DFT results

We ran r2SCAN+rVV10 on Br4 Cs1 K1 Tl2 [P2/m] and found that its conduction-band density-of-states effective mass is 0.48 mₑ, its effective conduction band density of states (300 K) is 8.3e+18 cm^-3, its energy separation to the next conduction band is 0.67 eV, its mh is 1.7 mₑ, its hole density-of-states effective mass is 2.1 mₑ and its valence-band effective DOS at 300 K is 7.4e+19 cm^-3. We ran r2SCAN meta-GGA on La2 N1 V1 Zn1 [P4/mmm] and found that its plasma energy is 2.93 eV, its Fermi-surface rms average of vF is 3.80 ×10⁵ m/s, its ρλ is 23.3 ×10⁻¹⁶ Ω m², its minimum plasma frequency is 2.84 eV, its largest principal plasma frequency is 2.98 eV and its ρ × λ (best axis) is 22.0 ×10⁻¹⁶ Ω m². When C16H23N3O5 [P1] is calculated with r2SCAN+rVV10 shifted to the HSE06 gap, the n(589 nm) at 51° from the a axis is 1.56, the RI at 589 nm (vibration direction 40° from b) is 1.75 and the index of refraction at 589 nm for light polarized 38° from the c-axis is 2.02. When Co1 P1 Sc2 [P21/m] is calculated with r2SCAN meta-GGA, the resistivity × MFP, worst axis is 88.1 ×10⁻¹⁶ Ω m². We ran r2SCAN meta-GGA on Fe5Co6Ge [Immm] and found that its electric field gradient Vzz at Ge is -0.84 ×10²¹ V/m², its EFG asymmetry parameter η at the Ge site is 0.20, its magnitude of CQ(Ge) is 4.00 MHz and its highest ν_NQR(Ge) is 0.664 MHz. We ran r2SCAN+rVV10 on C28H32CdN2O4P2S4 [P-1] and found that its closest H–C contact distance is 1.08 Å, its closest N–C contact distance is 1.33 Å, its closest C–O contact distance is 1.35 Å, its C–C nearest-neighbor distance is 1.38 Å, its closest P–O contact distance is 1.61 Å and its closest P–S contact distance is 2.00 Å. When Al1 Ca1 Ga2 Zn1 [I-4m2] is calculated with r2SCAN meta-GGA, the lightness in the CIE L*a*b* color space is 80, the CIELAB a* is -6, the b* (CIELAB color) is -1 and the chroma (C*ab) is 6. We ran r2SCAN+rVV10 on C7H6O3S [P21/c] and found that its mean atomic volume is 9.7 Å³/atom. When K3 Li1 Te6 U2 [C2/m] is calculated with r2SCAN+rVV10, the PDOS(EF) of uranium 6d orbitals per eV per atom of U is 0.061, the PDOS(EF) of uranium 5f orbitals per eV per atom of U is 0.98, the PDOS(EF) of tellurium 5s orbitals per eV per atom of Te is 0.004 and the PDOS(EF) of tellurium 5p orbitals per eV per atom of Te is 0.070. When Ga5 Pt2 Sc4 [P2/m] is calculated with r2SCAN meta-GGA, the hyperbolic bandwidth is 0.00 eV and the average interband dielectric loss factor ε″ over the 800–2500 nm band is 47. When Li1 O3 Os1 [R-3c] is calculated with r2SCAN meta-GGA, the Os spin moment magnitude (with SOC) is 0.98 μB. We ran r2SCAN meta-GGA on Cu1 In1 Pu1 S3 [Cmcm] and found that its calculated band gap is 0.19 eV. We ran r2SCAN shifted to the HSE06 gap on Gd3Al4CmO12 [Pm] and found that its refractive index in the long-wavelength limit is 1.92, its ε_inf is 3.70, its refractive index at 589 nm is 1.94, its long-wavelength refractive-index anisotropy is 0.023, its birefringence (λ = 589 nm) is 0.024 and its Abbe value is 68. When LaCuAlSi2 [I-4m2] is calculated with r2SCAN meta-GGA, the electron occupation of the 3p subshell per aluminum atom is 2.0, the band center ε_3p − EF of occupied Al states is -4.80 eV, the electron occupation of the 3p subshell per silicon atom is 3.0 and the band center ε_3p − EF of occupied Si states is -3.68 eV. When Ni(IO3)2·4H2O [P21/c] is calculated with HSE06 hybrid DFT, the calculated Eg (direct) is 5.01 eV and the calculated electronic band gap Eg with SOC included is 4.86 eV. We ran r2SCAN meta-GGA on the 193Ir Mössbauer effect in Ir2 La3 Si4 [C2/m] and found that its Ir IS vs. Ir metal is 0.33 mm/s. When the 121Sb Mössbauer spectrum of PuSbO5 [C2/c] is calculated with r2SCAN meta-GGA, the Sb quadrupole coupling constant is 7.51 mm/s and the electric field gradient Vzz at Sb is -17.1 ×10²¹ V/m². We ran HSE06 hybrid DFT on Cr3 O14 P4 [P-1] and found that its max abs(m) in Cr atomic spheres is 3.07 μB. We ran r2SCAN+rVV10 on Au1 Bi2 Ca1 [P4/nmm] and found that its interband ε2 at 3 eV is 11 and its interband ε2 at 5 eV is 5.9. We ran r2SCAN+U on Mg1 Mn1 O12 V4 [C2] and found that its valence-band effective DOS at 300 K is 6.6e+20 cm^-3, its splitting between the top valence band and the next same-spin band is 0.07 eV and its energy separation between the spin-up and spin-down valence-band maxima is 1.39 eV. We ran r2SCAN+rVV10 on As4 Ba2 Ca1 Ga2 [C2/m] and found that its band gap pressure coefficient is -1.5 meV/GPa, its calculated change in band gap per unit volumetric strain is 0.07 eV, its calculated logarithmic volume derivative of the minimum direct bandgap is -0.55 eV and its hydrostatic bulk modulus is 46.0 GPa. We ran r2SCAN+U+rVV10 on Cl6 K2 Mn1 Na1 [I4/m] and found that its electron mass m* in the basal (ab) plane is 6.7 mₑ and its electron effective mass me* along the c direction is 18 mₑ. We ran r2SCAN+rVV10 on Ag1 Br5 U1 [C2/c] and found that its hull distance is 52 meV/atom, its cohesive energy is 3.59 eV atom⁻¹, its calculated density is 5.49 g/cm3 and its DFT+SOC formation energy is -1.220 eV atom⁻¹. We ran r2SCAN meta-GGA on Hf1 Mo1 [Imma] and found that its ε1 at 633 nm is 6.7 and its imaginary permittivity ε″ at 633 nm is 17.